aqueous-phase Ge–Si bond scission by HF + H$_3$O⁺ in the SiGe model cluster GeH$_3$-SiH$_3$, extra explicit H2O: 3, etchant: 1 mol/L, preassociated, pathway: direct, no adduct by ωB97M-V/SMD//B3LYP-D4 (remark: this method missed its lab check; ωB97M-V's barriers for Ge and SiGe are far above those from measured etch rates) => electronic part (gas phase) of the Gibbs activation barrier at 25 °C 196.6 kJ/mol, continuum solvation component of the Gibbs free energy barrier at 25 °C -52.7 kJ/mol, ΔZPE term of the free-energy barrier ΔG‡ at 25 °C -0.6 kJ/mol, thermal enthalpy contribution to the Gibbs free energy of activation at 25 °C 1.6 kJ/mol, entropic contribution (−TΔS‡) to the Gibbs free energy of activation at 25 °C 45.7 kJ/mol
the aqueous cleavage of the Si-Si bond of SiH2(SiH3)-SiH3 (a cluster model of silicon) by water, 2 further explicit waters, in pure water, direct path with no adduct by ωB97M-V/SMD//B3LYP-D4 (remark: this method missed its lab check) => electronic part (gas phase) of the Gibbs activation barrier at 25 °C 163.5 kJ/mol, continuum solvation component of the Gibbs free energy barrier at 25 °C -60.6 kJ/mol, ΔZPE term of the free-energy barrier ΔG‡ at 25 °C 4.0 kJ/mol, thermal enthalpy contribution to the Gibbs free energy of activation at 25 °C -4.2 kJ/mol, entropic contribution (−TΔS‡) to the Gibbs free energy of activation at 25 °C 48.7 kJ/mol
aqueous cleavage of the Si-H bond of Si(OH)-H on an edge of a ten-atom cage cut from silicon and capped with H, as on a (100) face (a cluster model of silicon) by water (helped by NH3), plus 3 explicit H2O, etchant conc. 1 M, proceeding associatively by ωB97M-V/SMD//B3LYP-D4 (remark: this method missed its lab check; rough, as its top isn't a saddle) => electronic part (gas phase) of the Gibbs activation barrier at 25 °C 26.2 kJ/mol, continuum solvation component of the Gibbs free energy barrier at 25 °C -14.9 kJ/mol, ΔZPE term of the free-energy barrier ΔG‡ at 25 °C 1.6 kJ/mol, thermal enthalpy contribution to the Gibbs free energy of activation at 25 °C -3.2 kJ/mol, entropic contribution (−TΔS‡) to the Gibbs free energy of activation at 25 °C 64.4 kJ/mol
the aqueous oxidation of the Ge-Ge bond of Ge(OH)F2-GeH3 (a cluster model of germanium) by HO2⁻, 3 further explicit waters, etchant at 1 mol/L, multistep oxidation by ωB97M-V/SMD//B3LYP-D4 (remark: this method missed its lab check; B3LYP-D4 and ωB97M-V disagree, so the saddle may be misplaced; probably too high, as this functional overestimates saddles with a long O-O bond; ωB97M-V's barriers for Ge and SiGe are far above those from measured etch rates) => electronic part (gas phase) of the Gibbs activation barrier at 25 °C 104.0 kJ/mol, continuum solvation component of the Gibbs free energy barrier at 25 °C -4.5 kJ/mol, ΔZPE term of the free-energy barrier ΔG‡ at 25 °C -8.5 kJ/mol, thermal enthalpy contribution to the Gibbs free energy of activation at 25 °C 0.7 kJ/mol, entropic contribution (−TΔS‡) to the Gibbs free energy of activation at 25 °C -2.6 kJ/mol
the aqueous cleavage of the Y-O bond of Y(OH)F(H2O)-OY(OH)2(H2O) (a cluster model of Y2O3) by H3PO4, 3 further explicit waters, etchant at 1 mol/L, a path on which the metal first binds the new group by ωB97M-V/SMD//B3LYP-D4 (remark: this method missed its lab check; the vibrations don't confirm a saddle; the metal has fewer neighbors than in many solids, so may react far more easily than its film; the metal may hold too few waters; ωB97M-V's barriers on metals are below measured ones; forms with a further bridge, which can be much lower, were left out) => electronic part (gas phase) of the Gibbs activation barrier at 25 °C 155.9 kJ/mol, continuum solvation component of the Gibbs free energy barrier at 25 °C -129.2 kJ/mol, ΔZPE term of the free-energy barrier ΔG‡ at 25 °C 7.9 kJ/mol, thermal enthalpy contribution to the Gibbs free energy of activation at 25 °C -5.1 kJ/mol, entropic contribution (−TΔS‡) to the Gibbs free energy of activation at 25 °C 11.2 kJ/mol